First-principles data

Compound  Symmetry  Method  net spin moment [Bohr magnetons per atom]
AgZn₂AlSe₄ (silver zinc aluminum selenide)  P4̄2m, no. 111  r²SCAN  0.00
TaNbO₂ (tantalum niobium oxide)  R3̄m, no. 166  r²SCAN  0.00
CdZnMo₂N₄ (cadmium zinc molybdenum nitride)  P3̄m1, no. 164  r²SCAN  0.00
Cu64O  Amm2  r²SCAN  0.00
MoNOF₇  Cm, no. 8  r²SCAN+rVV10  0.00
tungsten disulfide  P6̄2c, no. 190  r²SCAN+rVV10  0.00
LiMgNbO4  Imma  r²SCANh  0.00
BeAg₂SiTe₄  I4̄, no. 82  HSE  0.00